Compound	Space group	Case	Method	Remark	Smallest-magnitude principal value of the ⁷³Ge hyperfine tensor [MHz]	⁷³Ge principal hyperfine coupling constant of intermediate magnitude [MHz]	Principal component of A(⁷³Ge) with the largest absolute value [MHz]
Ge-I	-	substitutional Cu ($\mathrm{Cu_{Ge}}$), at the measured lattice, charge -1, spin 1, about C3v symmetry, nucleus: Ge with 4 Ge at 2.45 to 2.46 Å, 8.0 Å from the atom with the most spin, mean of 6 alike	HSE06	the ground state is unsure; probably depends on the cell's size; sensitive to the k-mesh; the isotropic part lacks core polarization	-0.01	0.06	-1.63
rutile GeO$_{2}$	No. 136	complex of a Ga-for-Ge substitution and an Al-for-Ge substitution ($\mathrm{Ga_{Ge}}$–$\mathrm{Al_{Ge}}$), charge -1, spin 1/2, about Cs symmetry, nucleus: Ge with 6 O at 1.86 to 1.93 Å, 3.32 Å from the atom with the most spin	HSE06	the isotropic part lacks core polarization	1.22	1.39	1.39